Crystal, System, Method, Remark, Core-level C 1s binding-energy shift (relative to C bonded to 3 H and C in gaseous Si(OEt)4) [eV], Initial-state part of the C 1s shift (relative to C bonded to 3 H and C in gaseous Si(OEt)4) [eV], Final-state (screening) part of the C 1s shift (relative to C bonded to 3 H and C in gaseous Si(OEt)4) [eV]
"SiO2 (amorphous, 4.1 surface OH per nm²)", "C atom (in C6H15O3Si; bonded to 3 H and C; one of 3 alike) of the adsorbed product of the step O-H* + Si(OEt)4 → O-Si(OEt)3* + EtOH, θ = 0.69 nm⁻²", r2SCAN ΔSCF on r2SCAN+rVV10 geometries, "not checked against measurements; one small patch, and a learned potential made the glass; the surface is metastable, as it has a lower form; the product may have lower forms", -0.12, 0.46, -0.58